DFT-r2SCAN run on Ca_i in amorphous Si4O5N2, charge state q = +1, electron chemical potential at midgap, average over the cells' most stable sites (remark: not checked against measurements; a learned potential made the glass) finished: heat of solution relative to bulk Ca = -1.77 eV, solution energy relative to an isolated Ca atom = -3.88 eV
r2SCAN+rVV10 on r2SCAN geometries run on Zn_i in amorphous InGaZnO4, charge state q = +2, electron chemical potential at midgap, average over the cells' most stable sites (remark: not checked against measurements; a learned potential made the glass) finished: heat of solution relative to bulk Zn = -2.74 eV, solution energy relative to an isolated Zn atom = -4.43 eV
PBE0-D3(BJ) on r2SCAN+rVV10 geometries run on amorphous Si40C44H60 (SiC:H, [H] = 42 at.%), one HF molecule, lowest-energy solute site in one amorphous cell, centred 2.23 Å from the nearest atom of the solute-free host, minimum solute–host separation r(H–H) = 1.45 Å (remark: not checked against measurements; the glass is a bond-switching model) finished: dissolution energy (referenced to the free gas, negative if favorable) = -0.36 eV
r2SCAN+rVV10 run on OH-containing amorphous SiO2 (OH/Si molar ratio 1/6, cell composition Si36O75H6), one Kr atom, site of lowest insertion energy in one supercell, nearest atom of the unperturbed glass 3.53 Å from its center, tightest contact Kr–O 3.55 Å (remark: not checked against measurements; the glass is a bond-switching model) finished: dissolution energy (referenced to the free gas, negative if favorable) = -0.34 eV, change in zero-point energy on dissolution = 0.01 eV
PBE0-D3(BJ) on r2SCAN+rVV10 geometries run on glassy Al2O3, one Kr atom, site of lowest insertion energy in one supercell, nearest atom of the unperturbed glass 2.5 Å from its center, tightest contact Kr–O 2.72 Å (remark: not checked against measurements; a learned potential made the glass; bonds of the glass change) finished: dissolution energy (referenced to the free gas, negative if favorable) = 2.14 eV
PBEsol on r2SCAN geometries run on WSi2 (space group I4/mmm), Pt on Si's site (remark: not checked against measurements; may not be converged with the cell's size) finished: Pt impurity formation energy, referenced to bulk Pt and bulk Si = 1.96 eV
r2SCAN+rVV10 run on amorphous Si-O-C network in which 9% of the atoms are C and none are H (model stoichiometry Si42C10O64), one H2 molecule, site of lowest insertion energy in one supercell, nearest atom of the unperturbed glass 2.94 Å from its center, tightest contact H–O 2.59 Å (remark: not checked against measurements; the glass is a bond-switching model) finished: dissolution energy (referenced to the free gas, negative if favorable) = -0.13 eV, change in zero-point energy on dissolution = 0.06 eV
r2SCAN+rVV10 on rescaled r2SCAN geometries run on purple gold (space group #225), interstitial O, lowest-energy site, O coordinated by 2 Al, relative to gas-phase O2 (remark: not checked against measurements) finished: solution energy without ZPE correction = -1.91 eV, solution energy including r2SCAN zero-point energy = -1.88 eV
PBEsol on r2SCAN geometries run on divanadium nitride (space group #162), interstitial W (remark: not checked against measurements; it pushes an atom of V off its site) finished: heat of solution of W from bulk tungsten = 6.38 eV
r2SCAN on r2SCAN+rVV10 geometries run on amorphous SiBCN (hydrogen content 8 at.%, cell composition Si28B24N54C8H10), one CH4 molecule, lowest-energy solute site in one amorphous cell, centred 2.84 Å from the nearest atom of the solute-free host, minimum solute–host separation r(H–H) = 2.43 Å (remark: not checked against measurements; the glass is a bond-switching model; for the intact gas, which may also react with the glass) finished: dissolution energy (referenced to the free gas, negative if favorable) = -0.14 eV
r2SCAN+rVV10 on r2SCAN geometries run on interstitial Sb atom in amorphous hydrogenated silicon carbonitride, a-SiCN:H, containing 39 at.% H, charge state q = +3, electron chemical potential at midgap, average over the cells' most stable sites (remark: not checked against measurements; the glass is a bond-switching model; the glass settled further in some cells) finished: heat of solution relative to bulk Sb = 7.04 eV, solution energy relative to an isolated Sb atom = 4.25 eV
HSE06 on r2SCAN geometries run on La dissolved interstitially in amorphous silicon nitride SiN:H with 20% H, charge state q = +2, electron chemical potential at midgap, average over the cells' most stable sites (remark: not checked against measurements; the glass is a bond-switching model; charge or spin leaves the guest in some cells; the guest binds to a flaw of the glass in some cells; this method may prefer other sites) finished: solution energy relative to an isolated La atom = -4.88 eV